formula & symmetry & system & functional & result \\
\hline
CoPd$_{4}$Zn & No. 123 & - & PET-OMat-S (machine-learned potential) & lowest optical-branch frequency at the BZ center (negative for an imaginary mode) 76.71 cm⁻¹ \\
Sr$_{3}$CoC$_{3}$P$_{2}$N & No. 6 & - & DFT-HSE06 & a 9.039 Å; b-axis length 5.720 Å; c-axis lattice parameter 9.123 Å; density ρ 3.432 g/cm³; mean nearest-neighbour distance 1.902 Å; lattice angle β of the conventional cell 117.1 degrees \\
GaInSbAs & No. 25 & - & DFT (LDA) & power reflection coefficient at 589 nm 40.18 %; index of refraction n for 589 nm light 3.778; extinction coefficient at 589 nm 1.560; index of refraction n for 193 nm light 0.816; extinction coefficient at 193 nm 2.166 \\
CeRuBiO & No. 129 & - & MACE-MPA-0 (machine-learned potential) & lowest optical-branch frequency at the BZ center (negative for an imaginary mode) 70.44 cm⁻¹ \\
MgCd2WN4 & I-42m & - & WC & heat of formation -0.51 eV per atom \\
ordered Mg$_{0.5}$Hg$_{0.5}$Te & No. 38 & - & TASK & electron effective mass m* 0.11 m_e \\
BaAu$_{2}$HfSe$_{4}$ & No. 23 & - & DFT-PBEsol & lowest optical-branch frequency at the BZ center (negative for an imaginary mode) 25.30 cm⁻¹ \\
C$_{8}$H$_{6}$Br$_{4}$ & No. 2 & 2 GPa & r2SCAN+rVV10+SOC & theoretical electronic band gap 3.15 eV \\
C$_{18}$H$_{8}$B$_{2}$N$_{4}$O$_{4}$ & No. 2 & - & HSEsol & theoretical electronic band gap 1.05 eV \\
NbAlMo6 & P4/mmm & +4.5% biaxial strain in the (001) plane & SCAN & N(E) within ~0.2 eV of E$_{F}$ 1.042 states/eV per atom \\
Ga$_{3}$AlPAs$_{3}$ & No. 156 & under biaxial strain of +2% in the (10$\bar{1}$0) plane & SCAN+rVV10 & direction-averaged hole mass m$_{h}$ (harmonic mean) 0.155 m_e \\
L12-ordered CoPt$_{3}$ & - & - & PET-OMat-S (machine-learned potential) & isotropic aggregate V$_{P}$ 4.200 km/s; S-wave velocity of the polycrystalline material 2.099 km/s; elastic-constant Debye temperature T$_{D}$ 286.6 K \\